Computed values

## cubic Sc<sub>4</sub>CN<sub>3</sub> (Pm-3m)
PET-MAD-S 1.6 (machine-learned potential) results
remark: without LO-TO splitting
top optical phonon: 529 cm-1

## CuAu-ordered Ga<sub>0.5</sub>Al<sub>0.5</sub>N (P-4m2)
DFT (PBEsol) results
hole mass (harmonic mean over directions): 0.510 m_e
shear modulus (Hill average): 112.1 GPa
Young's modulus (Hill average): 282.2 GPa
elastic constant C11: 383.5 GPa
elastic constant C12: 51.52 GPa

## orthorhombic BaGdZn intermetallic (Pnma)
PBE+U results
energy of formation: -0.02 eV/atom

## CdGa2Sb2 (Cmmm), on the lattice of CdGa2Bi2
PBE+D3(BJ) results
density of states within about 0.2 eV of the Fermi level: 0.515 states/eV per atom